Computed values

| Crystal | Space group | System | Theory | Surface energy per unit area [J/m2] |
|---|---|---|---|---|
| MgHgSe₂ (magnesium mercury selenide) | I-42d | (110) face | r2SCAN | 0.35 |